Simulation summary

Pd2P4S5O7 (P1, no. 1) | vdW-DF2 (remark: doubtful: the cell and its end members may not have kept one structure) | excess enthalpy over a mechanical mixture of Pmna PdP2O6 and Pmna PdP2S6 14.27 meV per atom